Computed values

When Sc2AlNbO7 in Cm is calculated with r2SCAN, the calculated band gap is 4.6 eV.
When the (110) surface of Ti2MoAl in P4/mmm (13.7 Å film) is calculated with rev-vdW-DF2, the calculated band gap is 0.0 eV.
When Zr3TiSe2Te6 in #10 is calculated with HSE06+D3(BJ), the calculated band gap is 0.0 eV.
When the (11-20) surface of La6Co2Pd in P-31m (3.5 Å film) is calculated with HSE12s, the calculated band gap is 0.0 eV.